DFT results

With RPBE//r2SCAN+rVV10, we obtain for the reaction GeH4(g) → GeH3* + H* (dissociative adsorption) at the two atoms of one dimer (bare Si and bare Si) on clean (001) surface of silicon with 2×1 periodicity (2.36 nm² slab cell) (remark: not checked against measurements) an energy of adsorption before reaction, with negative values for bound states of -0.04 eV and an E<sub>rxn</sub> (product vs. separated reactants) of -1.77 eV.
With ωB97M-V//r2SCAN+rVV10 with a CCSD(T) cluster correction, we obtain for the etch step (*O)3Si(OH) + SF4(g) → (*O)3SiF + SF3(OH)(g) (SF4 replacing OH) on α-cristobalite SiO<sub>2</sub>(101) with 4.9 ≡Si-OH per nm² (one OH per surface Si bearing it) (lateral cell area of 1.63 nm²) (remark: not checked against measurements) an energy of adsorption before the reaction step (negative if bound) of -0.45 eV, a reaction energy ΔE = E(separated products) − E(separated reactants) of -0.55 eV, an energy of reaction from the isolated reactants to the adsorbed products, without desorption of -0.52 eV and a desorption energy (E<sub>des</sub>) of the gas-phase product of -0.03 eV.
Calculations on the reaction SiHCl3(g) → SiHCl2* + Cl* (dissociative adsorption; SiHCl2 goes to the Ge atom and Cl to the Si atom) at the two atoms of one dimer (bare Si and bare Ge) on otherwise H-covered Si0.5Ge0.5(001)-2×1, strained to the lattice of Si (−2.0%) (2.36 nm² cell) with rev-vdW-DF2//r2SCAN+rVV10 (remark: not checked against measurements; one random arrangement of the alloy) yield an energy of adsorption before reaction, with negative values for bound states of -0.41 eV and an E<sub>rxn</sub> (product vs. separated reactants) of -1.86 eV.